With r²SCAN, we obtain for an O atom (bonded to 4 Zn; to 1 In and 3 Zn without the defect; 3.00 Å from the defect) at an O vacancy (charge 0; the missing O was bonded to 1 In and 3 Zn; nearest metals In at 1.7 Å, Zn at 1.8 Å, Zn at 1.9 Å, Zn at 2.3 Å and Zn at 3.4 Å) in amorphous InZnO_x (In/Zn = 1/3) (remark: such values missed their lab check; a learned potential made the glass) an oxygen-17 quadrupolar coupling C_Q of -2.63 MHz and an electric-field-gradient (EFG) asymmetry η of 0.81.
With r2SCAN+rVV10, we obtain for Pd_2 on single-layer MoS2 (lowest form found, unreacted with the surface) (remark: this method missed its lab check; this method wrongly makes the bulk metal magnetic) a ΔE per atom relative to bulk metal of 1.73 eV.
Calculations on the reaction AlH2I* → AlH2* + I* on Al/Co-terminated CoAl(110) with optB88-vdW//rev-vdW-DF2 (remark: the same calculation in rev-vdW-DF2 missed its lab check; the saddle is mainly another motion than the bond's breaking) yield an activation energy (E_a) relative to the adsorbed reactant state of 0.78 eV and a transition-state level on the energy profile, with the gas-phase reactant as zero of -2.66 eV.
Calculations on Mo(C6H6)2 adsorbed on a full inhibitor layer of aniline (bound by aniline → C6H6N* + ½ H2; 4.5 per nm²), less one molecule per cell, on bare TiN(100) (1.78 nm² cell, gas at 10 Pa) with transition-state theory on rev-vdW-DF2//r2SCAN+rVV10 (remark: not checked against measurements; a structure isn't fully relaxed; with estimated vibrations) yield a log10 of the equilibrium site occupancy (fraction of sites) by the intact molecule at 250 °C, neglecting reactions of -7.4.
With r2SCAN on HSE06 geometries, we obtain for C on O's site next to a vacancy of O in monoclinic HfO2 (space group P21/c) (charge +1, spin 1/2, on the O site with 4 Hf at a mean 2.20 Å and the O site with 3 Hf at a mean 2.08 Å, about C1 symmetry, nucleus: O with 3 Hf at 2.05 to 2.12 Å, 4.4 Å from the atom with the most spin) (remark: this charge is never the stable one) an eQV_zz/h at the ¹⁷O nucleus of -0.96 MHz and a site spin magnetisation (Voronoi-cell integration) of 0.019 electrons.
With r2SCAN-D4/SMD//B3LYP-D4, we obtain for the aqueous HF + H3PO4 etch step that breaks the Si-O bond of the SiO2 model cluster Si(OH)3-OSiH3 (3 further explicit waters, etchant at 1 mol/L, its parts already together, associative path) (remark: this method missed its lab check; the change with temperature is unreliable) a log10 k (Eyring, per bond, k in s⁻¹, 80 °C, 1 M preassociated etchant) of 4.7 and a log10 k (Eyring, per bond, k in s⁻¹, 160 °C, 1 M preassociated etchant) of 4.1.
With ωB97M-V//ωB97X-D3(BJ), we obtain for gaseous RuH2(PF3)4 (name: dihydridotetrakis(trifluorophosphine)ruthenium) a ruthenium 4d content of the orbital vacated by vertical electron removal of 71 %, a phosphorus 3p content of the orbital vacated by vertical electron removal of 12 %, a fluorine 2p content of the orbital vacated by vertical electron removal of 8 %, a phosphorus 3s content of the orbital vacated by vertical electron removal of 5 % and an rms radius of the hole orbital for vertical ionization of 1.6 Å.
Calculations on the reaction SiH4* → SiH3* + H* on Ir(111) precovered with 7.8 Si per nm² (1.03 nm² cell) with optB88-vdW//rev-vdW-DF2 (remark: not checked against measurements) yield a reaction energy with each species adsorbed separately of -0.93 eV.
With ωB97X-D3(BJ), we obtain for gaseous V(NEtMe)⁺ (quartet, rearranged, cation of: (ethylmethylamido)vanadium) a zero-point energy of 2.997 eV.
Calculations on indium-site tungsten in monoclinic InGaZnO4 (space group P2/m) (Ga and Zn ordered in rows, charge +3, on the In site with 6 O at 2.15 to 2.21 Å, atom: W with 6 O at 1.87 to 2.04 Å, part of the defect) with HSE06 ΔSCF on r2SCAN geometries (remark: such values missed their lab check, which had only other elements) yield a W 4f core-level binding energy shift relative to substitutional W on the Ga site in charge state +3 of -0.35 eV.
With GGA-PBEsol, we obtain for Cl at the Σ11 (332)[1-10] symmetric tilt grain boundary in bcc Mo (one solute atom per 0.93 nm²) (remark: only its sign in r2SCAN was checked against measurements) a Rice-Wang change in work of separation per solute atom, solute at its most stable site on either fracture surface (negative if embrittling) of -4.35 eV.
With rev-vdW-DF2, we obtain for the reaction SiH2Br* → SiHBr* + H* on Si-terminated ZrSi2(021) (axes c < a < b) (remark: not checked against measurements) a reaction energy with each species adsorbed separately of -0.31 eV.
Calculations on an extra Ga atom in hydrogenated amorphous silicon carbonitride (SiCN:H) with 21% H (charge +1, Fermi level at mid-gap, mean over cells' lowest sites) with HSE06 on r2SCAN geometries (remark: not checked against measurements; the glass is a bond-switching model; the guest binds to a flaw of the glass in some cells; the glass settled further in some cells) yield a solution energy relative to a free Ga atom of -2.64 eV.
With HSE06 (partly with r2SCAN force constants) + T-matrix and Boltzmann transport, we obtain for carbon-site zirconium in 4H-SiC (4H polytype, quasi-cubic (k) C site, charge +1, 1 unpaired electron, Zr relaxed off the site, no free-carrier scattering, averaged over directions) (remark: the same calculation in r2SCAN missed its lab check on dopants that give free carriers; the defect's scattering is probably a little low; leaves out scattering by the defect's spin or reorientation; from a small supercell, whose images affect the defect strongly) a threshold defect concentration (10% decrease in lattice thermal conductivity κ_lat, 300 K) of 1.2e+18 cm⁻³ and a threshold defect concentration (50% decrease in lattice thermal conductivity κ_lat, 300 K) of 2.4e+19 cm⁻³.
With r2SCAN with HSE06 band edges, we obtain for germanium-site gold in zinc-blende Ge0.5Si0.5 (in the growth that favours it most, with chemical potentials relative to the elements of -0.02 eV for Au and 0 eV for Ge) (remark: not checked against measurements) an E_f(q = 0, E_F = E_VBM) of 1.47 eV, an E_f(q = -1, E_F = E_VBM) of 2.04 eV, an E_f(q = -2, E_F = E_VBM) of 3.03 eV and an energy of defect formation with the Fermi level at the gap centre of 1.47 eV.
With r2SCAN on r2SCAN+rVV10 geometries, we obtain for an N atom (in C11H24HfN3; bonded to 2 C and Hf; N-C 1.43 to 1.44 Å, N-Hf 2.10 Å) of reacted HfCp(NMe2)3 (turned into C11H24HfN3 (with H from the slab, on O)) on hydroxylated monoclinic ZrO2(-111), with 4.5 bridging OH per nm² (coverage 0.75 per nm²) (remark: other products may be lower) a Bader atomic charge q(N) in the electronic ground state of -1.28 e, a Q_Bader of N (final state, incl. core-hole charge) of -1.20 e and an adsorbate's uptake of Bader electrons in response to core ionisation (overstates the charge transfer) of 0.11.
With LAK on r2SCAN geometries, we obtain for an O atom (bonded to 3 In and 1 Zn at 2.00 to 2.19 Å) in amorphous In-Ga-Zn oxide (In:Ga:Zn = 2:1:3) (defect-free, quenched sample 1) (remark: such values missed their lab check; a learned potential made the glass) an oxygen-17 quadrupolar coupling C_Q of 1.77 MHz.
Calculations on hexagonal ZrCo3B2 (space group P6/mmm) (r2SCAN structure) with r²SCAN (remark: the lattice has imaginary phonons at 295 K in one or more functionals) yield a ballistic-limit conductance per cross-sectional area, current crossing the (0001) plane of 1.12 ×10¹⁵ S/m², a ballistic-limit conductance per cross-sectional area, current crossing the (10-10) plane of 0.411 ×10¹⁵ S/m², a ballistic-limit conductance per cross-sectional area, current crossing the (11-20) plane of 0.406 ×10¹⁵ S/m² and a ballistic-limit conductance per cross-sectional area, current crossing the (10-11) plane of 0.960 ×10¹⁵ S/m².
With r²SCAN, we obtain for a Zn atom (bonded to 4 O; 3.27 Å from the defect) at an O vacancy holding one H (charge -1; as H on metal; the missing O was bonded to 1 In, 1 Ga and 1 Zn; nearest metals Ga at 1.8 Å, Zn at 2.0 Å, In at 2.5 Å, Zn at 3.0 Å and Zn at 3.3 Å) in a-InGaZnO (In:Ga:Zn = 2:1:2) (remark: not checked against measurements; a learned potential made the glass; it may ionize in a larger cell; metals trap two of the electrons, and in HSE06 such forms are almost never as stable as charge +1; includes a lasting rearrangement of the glass; without the cell's charged background, about 0.2 eV higher per unit of positive charge; with the core hole its sign may differ) a Zn 1s XPS binding energy shift (initial-state approximation) referenced to the mean of all Zn sites in the defect-free film of -0.70 eV and an initial-state chemical shift of the Zn 1s XPS binding energy from the same atom's defect-free value of -0.53 eV.
Calculations on the gas-phase reaction Si3H8 → SiH3SiH2 + SiH3 with CCSD(T)//PBE0-D3(BJ) (remark: not checked against measurements) yield a ΔH_r(T = 298 K) of 311.1 kJ mol⁻¹.
With GGA-PBEsol, we obtain for Be on Si's site in diamond cubic Si (space group Fd-3m) (charge -2) a distance between Be and its 4 nearest Si neighbours of 2.19 Å and a Be–Si stretching force constant for the 4 nearest Si neighbors of 6.0 eV/Å².
With rev-vdW-DF2, we obtain for SiH2N(C(CH3)(NCH3))(CH3)/Cu(111) a d_min(N–Cu), adsorbate N to surface Cu of 2.07 Å, a d_min(Si–Cu), adsorbate Si to surface Cu of 2.41 Å, a maximum C–N bond distance in the adsorbate of 1.47 Å, an internal C-C bond length of the adsorbate of 1.51 Å, a N–Si bond length in the adsorbate of 1.82 Å and a Si–H bond length in the adsorbate of 1.50 Å.
With r²SCAN, we obtain for an O vacancy holding two H (charge +1; as two H on metals; the missing O was bonded to 2 Ga and 2 Zn; nearest metals Ga at 2.2 Å, Zn at 2.4 Å, Ga at 2.4 Å, Zn at 2.6 Å and Ga at 3.6 Å) in amorphous GaZnO_x (Ga/Zn = 2/1) (remark: not checked against measurements; a learned potential made the glass; this form is never the stable one in HSE06) a square root of the second central moment of the full EPR spectrum due to In, Ga and H hyperfine interactions of 16.7 mT, a residual In, Ga and H hyperfine-induced ESR width without the dominant nucleus (SD of the full spectrum about its centre) of 6.5 mT and an effective fraction of the ~170-atom cell over which the spin is delocalised (participation ratio) of 0.037.
With rev-vdW-DF2, we obtain for an adlayer of NH on Sc/Si-terminated ScSi(010) (axes c < a < b) (1.16 nm² cell) a Φ at 0.9 adsorbates per nm² of 2.98 eV, an average Bader charge per adsorbate at a coverage of 0.9 nm⁻² of -1.40 e, a Φ at 3.4 adsorbates per nm² of 2.72 eV, an average Bader charge per adsorbate at a coverage of 3.4 nm⁻² of -1.38 e, a Φ at 11.2 adsorbates per nm² of 2.31 eV and an average Bader charge per adsorbate at a coverage of 11.2 nm⁻² of -1.37 e.